{"formula": "the gas-phase ion-pair formation e⁻ + CoOCl2 → CoCl2⁺ + O⁻ + e⁻", "xc": "B2GP-PLYP-D3(BJ)//ωB97X-D3(BJ)", "remark": "not checked against measurements", "thermochemical onset at 0 K [eV]": 10.28}